1. bare monoclinic HfO2(001), ordered monolayer of the thiol C12H10S (R-SH → RS* + H*, R = biphenyl-4-yl, H* on a surface anion), 2.53 molecules per nm², 2 per cell: rev-vdW-DF2 (remark: includes a rearrangement of the surface) mean number of bonds to the surface 1 per molecule, mean bond length from the molecule's S to the surface's Hf 2.54 Å